Computed values

Within r²SCAN, AgF8KY2 (space group #47) is found to have an n-type DOS effective mass of 0.75 m_e, a NC (300 K) of 1.6e+19 per cm³, a spacing of the two lowest CBs of 1.77 eV, a mh of 12 m_e, an effective hole mass for density of states calculations of 21 m_e and an effective density of states at the valence band edge at 300 K of 2.4e+21 per cm³.

Within r²SCAN, As2BaPd4Sb (space group #123) is found to have a 5p orbital population per Sb atom (occupied states) of 3.3, a centre of gravity of the occupied Sb 5p states with respect to the Fermi energy of -4.23 eV, a 4s orbital population per As atom (occupied states) of 1.7, a centre of gravity of the occupied As 4s states with respect to the Fermi energy of -11.23 eV, a 4p orbital population per As atom (occupied states) of 3.8 and a centre of gravity of the occupied As 4p states with respect to the Fermi energy of -3.44 eV.